Computed values

Compound & Space group & System & Theory & Result \\
\hline
wurtzite Si$_{0.5}$Ge$_{0.5}$ & - & - & LDA & longitudinal speed of sound in a polycrystal 6.434 km/s; transverse speed of sound in a polycrystal 3.898 km/s; elastic Debye temperature 468.1 K \\
Ru$_{2}$CaSrO$_{6}$ & I$\bar{4}$2m & under uniaxial strain of +3% in the [110] direction & HSE06+D3(BJ)-ATM & net moment 0.40 μB per atom \\